Within HSE06 ΔSCF, a Hf atom (bonded to 1 H at 1.98 Å and 7 O at 2.06 to 2.26 Å; bonded to the added H; 4.0 Å into the orthorhombic Hf0.5Zr0.5O2 from the interface) at interstitial H (charge -1; 4.1 Å into the orthorhombic Hf0.5Zr0.5O2 from the interface) in a stack of orthorhombic Hf₀.₅Zr₀.₅O₂(100) film on an amorphous SiO₂ substrate (remark: atoms' shifts narrowly missed their lab check; one small model of the interface; the alloy is an ordered stand-in; the frozen core made Hf's shifts 21% too large in test molecules) is found to have a Hf 4f binding energy shift with respect to the same atom without the defect of -0.40 eV.